[DFT (PBEsol)] SnWO5 (space group Pm, No. 6), biaxial ε_∥ = -1%, (001) plane: maximum first-shell bond length around oxygen = 2.175 Å, (001) out-of-plane strain = 0.269 %
[DFT (r2SCAN)] TiVSiGe (space group Pm, No. 6) (remark: doubtful: it includes the strain energy of another functional's geometry): ΔE_f = -0.34 eV/atom